{"formula": "(31-40) 180° domain wall in wurtzite BeO", "case": "IDB* wall with one kink per 3.5 unit cells, moving by kink propagation", "xc": "LDA on r²SCAN+rVV10 geometries", "remark": "not checked against measurements", "σDW [mJ/m²]": 275.7, "areal energy barrier for rigid domain-wall motion by one step [mJ/m²]": 148.1}
{"formula": "180° wall with an (010) wall plane in the polar o-phase (Pca2_1) of Zr₀.₇₅Hf₀.₂₅O₂", "case": "with the tetragonal pattern kept and the polar layers in register, cations ordered with one Hf in each 12-atom cell", "xc": "r²SCAN+rVV10", "remark": "not checked against measurements", "σDW [mJ/m²]": 349.6, "Eb for whole-wall migration by one step, oxygen staying within its cation tetrahedron [mJ/m²]": 28.5, "threshold electric field for barrierless motion of the entire domain wall at 0 K (O stays in its cation tetrahedron) [MV/cm]": 1.2, "polarisation change across the wall, with oxygen remaining in its cation tetrahedron [μC/cm2]": 107.8, "interfacial expansion normal to the DW [pm]": 9}
{"formula": "the 180° domain wall on (10-10) in R3c LiNbO3", "case": "the X wall", "xc": "r2SCAN", "remark": "not checked against measurements", "σDW [mJ/m²]": 197.7, "areal energy barrier for rigid domain-wall motion by one step [mJ/m²]": 21.8, "ΔP between the adjacent domains [μC/cm2]": 166.5}
{"formula": "the 180° domain wall on (21-30) in wurtzite ZnSe", "case": "an IDB* with a kink every 2½ cells, whose step moves those kinks, at -3% biaxial strain across the polar axis", "xc": "LDA on r²SCAN+rVV10 geometries", "remark": "not checked against measurements", "σDW [mJ/m²]": 222.2, "areal energy barrier for rigid domain-wall motion by one step [mJ/m²]": 110.0}
{"formula": "(31-40) 180° domain wall in wurtzite ZnO", "case": "IDB* model, kink interval 3½ cells, step mechanism: kink motion, biaxial strain (in the plane perpendicular to the polarization axis): +5%", "xc": "r²SCAN+rVV10", "remark": "not checked against measurements", "σDW [mJ/m²]": 125.2, "areal energy barrier for rigid domain-wall motion by one step [mJ/m²]": 22.4, "critical electric field for barrier-free rigid-wall translation at 0 K [MV/cm]": 6.5, "ΔP between the adjacent domains [μC/cm2]": 122.4}
{"formula": "180° wall with an (010) wall plane in the polar o-phase (Pca2_1) of HfO₂", "case": "Pbca-like wall (tetragonal pattern reversed, polar layers in register), +1% biaxial strain across the polar axis", "xc": "HSE06 on r²SCAN+rVV10 geometries", "remark": "not checked against measurements", "σDW [mJ/m²]": 6, "Eb for moving the whole wall by one step via oxygen crossing the cation plane [mJ/m²]": 282.3}
{"formula": "180° wall with an (010) wall plane in the polar o-phase (Pca2_1) of Hf₀.₅Zr₀.₅O₂", "case": "with the tetragonal pattern reversed and the polar layers shifted by half a cell, cations ordered in planes that alternate along c, at +2% biaxial strain across the polar axis", "xc": "HSE06 on r²SCAN+rVV10 geometries", "remark": "not checked against measurements", "σDW [mJ/m²]": 283.3, "Eb for whole-wall migration by one step, oxygen staying within its cation tetrahedron [mJ/m²]": 238.3}
{"formula": "180° wall with an (100) wall plane in the polar o-phase (Pca2_1) of ZrO₂", "case": "with the tetragonal pattern reversed and the polar layers in register, strained across the polar axis by 0% along a and -1.5% along b", "xc": "PBEsol", "remark": "not checked against measurements", "σDW [mJ/m²]": 196, "Eb for moving the whole wall by one step via oxygen crossing the cation plane [mJ/m²]": 32.5, "change in polarization across the wall, with oxygen crossing the cation plane [μC/cm2]": 130.5}
{"formula": "the 180° domain wall on (010) in polar orthorhombic (Pca21) Hf0.821Ti0.179O2", "case": "with the tetragonal pattern reversed and the polar layers in register, which is locally Pbca, one random arrangement of 168 sites", "xc": "r²SCAN on r²SCAN+rVV10 geometries", "remark": "not checked against measurements", "σDW [mJ/m²]": 3, "mean barrier for the wall to move one step, held flat (with oxygen crossing the cation plane) [mJ/m²]": 239}
{"formula": "(11-20) 180° domain wall in wurtzite Al₀.₈₇₅Sc₀.₁₂₅N", "case": "armchair-type inversion domain boundary, one disorder realization with 240 sites", "xc": "HSE06 on r²SCAN+rVV10 geometries", "remark": "not checked against measurements", "σDW [mJ/m²]": 254, "mean domain-wall motion barrier (rigid planar wall, one step) [mJ/m²]": 266}
{"formula": "180° polarization domain wall with (110) as its wall plane in ferroelectric tetragonal BaTiO₃", "case": "under -0.5% biaxial strain in the plane normal to the polar axis", "xc": "r²SCAN+rVV10", "remark": "not checked against measurements; the cell's two walls may interact", "σDW [mJ/m²]": 12.7, "areal energy barrier for rigid domain-wall motion by one step [mJ/m²]": 27.8, "critical electric field for barrier-free rigid-wall translation at 0 K [MV/cm]": 3.0}
{"formula": "(10-10) 180° domain wall in wurtzite Al₀.₇₄₁Sc₀.₁₃₀Y₀.₁₃₀N", "case": "IDB* zigzag inversion boundary, a single random decoration of 216 lattice sites", "xc": "r²SCAN+rVV10", "remark": "not checked against measurements", "σDW [mJ/m²]": 159, "mean domain-wall motion barrier (rigid planar wall, one step) [mJ/m²]": 388}
{"formula": "(10-10) 180° domain wall in wurtzite Zn₀.₈₃₃Ca₀.₁₆₇O", "case": "IDB* zigzag inversion boundary, a single random decoration of 216 lattice sites", "xc": "r²SCAN on r²SCAN+rVV10 geometries", "remark": "not checked against measurements", "σDW [mJ/m²]": 133}
{"formula": "(21-30) 180° domain wall in wurtzite Ga₀.₇₅₀Sc₀.₂₅₀N", "case": "kinked IDB*, kink spacing 2½ cells, migrating by kink motion, single random configuration of 216 sites", "xc": "LDA on r²SCAN+rVV10 geometries", "remark": "not checked against measurements", "σDW [mJ/m²]": 280}
{"formula": "180° wall with an (010) wall plane in the polar o-phase (Pca2_1) of Hf₀.₉₈₂Si₀.₀₁₈O₂", "case": "opposite tetragonal pattern on the two sides, polar layers in registry, local Pbca structure, one random alloy configuration, 168-site supercell", "xc": "r²SCAN on r²SCAN+rVV10 geometries", "remark": "not checked against measurements", "σDW [mJ/m²]": -19, "mean barrier for the wall to move one step, held flat (with oxygen staying in its cation tetrahedron) [mJ/m²]": 519}
{"formula": "(11-20) 180° domain wall in R3c LiTaO₃", "case": "Y-wall, +1% biaxial strain in the plane normal to the polar axis", "xc": "LDA on r²SCAN+rVV10 geometries", "remark": "not checked against measurements", "σDW [mJ/m²]": 59, "areal energy barrier for rigid domain-wall motion by one step [mJ/m²]": 21.3}
{"formula": "the 180° domain wall on (11-20) in wurtzite AlN", "case": "the armchair inversion boundary, at +3% biaxial strain across the polar axis", "xc": "r2SCAN", "remark": "not checked against measurements", "σDW [mJ/m²]": 243.5, "areal energy barrier for rigid domain-wall motion by one step [mJ/m²]": 224.0, "ΔP between the adjacent domains [μC/cm2]": 241.9}
{"formula": "180° wall with an (010) wall plane in the polar o-phase (Pca2_1) of Zr₀.₉₁₁Si₀.₀₈₉O₂", "case": "opposite tetragonal pattern on the two sides, polar layers in registry, local Pbca structure, one random alloy configuration, 168-site supercell", "xc": "r²SCAN+rVV10", "remark": "not checked against measurements; a lower form on the path isn't counted", "σDW [mJ/m²]": 51}
{"formula": "(10-10) 180° domain wall in wurtzite InN", "case": "IDB* (zigzag) inversion domain wall, biaxial strain -2% normal to the polar axis", "xc": "PBEsol", "remark": "not checked against measurements; one structure has almost no gap", "σDW [mJ/m²]": 229.6, "areal energy barrier for rigid domain-wall motion by one step [mJ/m²]": 444.5}
{"formula": "(10-10) 180° domain wall in wurtzite Zn₀.₈₃₃Mg₀.₁₆₇O", "case": "IDB* zigzag inversion boundary, a single random decoration of 216 lattice sites", "xc": "HSE06 on r²SCAN+rVV10 geometries", "remark": "not checked against measurements", "σDW [mJ/m²]": 139, "mean domain-wall motion barrier (rigid planar wall, one step) [mJ/m²]": 224}
{"formula": "180° wall with an (100) wall plane in the polar o-phase (Pca2_1) of Hf₀.₇₅Zr₀.₂₅O₂", "case": "with the tetragonal pattern kept and the polar layers shifted by half a cell, cations ordered with one Zr in each 12-atom cell", "xc": "r²SCAN+rVV10", "remark": "not checked against measurements", "σDW [mJ/m²]": 455.4, "Eb for whole-wall migration by one step, oxygen staying within its cation tetrahedron [mJ/m²]": 8.6, "threshold electric field for barrierless motion of the entire domain wall at 0 K (O stays in its cation tetrahedron) [MV/cm]": 1.0, "polarisation change across the wall, with oxygen remaining in its cation tetrahedron [μC/cm2]": 108.0, "interfacial expansion normal to the DW [pm]": 13}
{"formula": "(21-30) 180° domain wall in wurtzite CdS", "case": "IDB* model, kink interval 2½ cells, step mechanism: kink motion, biaxial strain (in the plane perpendicular to the polarization axis): -3%", "xc": "LDA on r²SCAN+rVV10 geometries", "remark": "not checked against measurements", "σDW [mJ/m²]": 172.4, "areal energy barrier for rigid domain-wall motion by one step [mJ/m²]": 99.7}
{"formula": "the 180° domain wall on (21-30) in wurtzite Al0.167Ga0.833N", "case": "an IDB* with a kink every 2½ cells, whose step moves those kinks, one random arrangement of 216 sites", "xc": "r²SCAN+rVV10", "remark": "not checked against measurements", "σDW [mJ/m²]": 388}
{"formula": "180° wall with an (010) wall plane in the polar o-phase (Pca2_1) of Hf₀.₉₄₄Ti₀.₀₅₆O₂", "case": "tetragonal component conserved, polar layers matched across the boundary, one sample of random alloy disorder on 216 sites", "xc": "HSE06 on r²SCAN+rVV10 geometries", "remark": "not checked against measurements", "σDW [mJ/m²]": 318, "mean barrier for the wall to move one step, held flat (with oxygen staying in its cation tetrahedron) [mJ/m²]": 72}